| crystal | system | method | remark | peak total electron-impact ionization cross section [Å²] | electron energy at the peak of the ionization cross section [eV] |
|---|---|---|---|---|---|
| gaseous RuOBr2 | name: dibromooxoruthenium | binary-encounter-Bethe (BEB) theory on Hartree-Fock orbitals with an ωB97M-V threshold | not checked against measurements; Hartree-Fock's electronic state may differ from DFT's; a ground state's spin is unsure | 12.7 | 73 |
| gaseous GaCl3(C2H4) | name: trichloro(ethylene)gallium | binary-encounter-Bethe (BEB) theory on Hartree-Fock orbitals with an ωB97M-V threshold | not checked against measurements | 16.3 | 74 |
| gaseous HfCp2F | name: bis(cyclopentadienyl)fluorohafnium | binary-encounter-Bethe (BEB) theory on Hartree-Fock orbitals with an ωB97M-V threshold | not checked against measurements; Hartree-Fock's electronic state may differ from DFT's | 26.3 | 75 |
| gaseous [InCl3]2 | name: indium trichloride dimer | binary-encounter-Bethe (BEB) theory on Hartree-Fock orbitals with an ωB97M-V threshold | not checked against measurements | 23.7 | 76 |